Calculated properties

CdAg3 [P-6m2]; DFT-PBEsol; phonon-limited resistivity at 300 K 3.7 μΩ cm
Mo2Nb2CN3 [Pmm2]; DFT (r2SCAN); phonon-limited resistivity at 300 K 17.3 μΩ cm
CaLaAl2Si2 [P-3m1]; DFT-PBEsol; phonon-limited resistivity at 300 K 51.2 μΩ cm
Ag3Zn [Pm-3m]; DFT (r2SCAN); phonon-limited resistivity at 300 K 4.8 μΩ cm
Mg3PdSi2Y3 [P-62m]; DFT (r2SCAN); phonon-limited resistivity at 300 K 43.6 μΩ cm
PdSn2 [Fm-3m]; DFT-PBEsol; phonon-limited resistivity at 300 K 11.5 μΩ cm
Ni2InSn [P63/mmc]; DFT (r2SCAN); phonon-limited resistivity at 300 K 8.3 μΩ cm
Mo2Cu [I4/mmm]; DFT-PBEsol; phonon-limited resistivity at 300 K 50.4 μΩ cm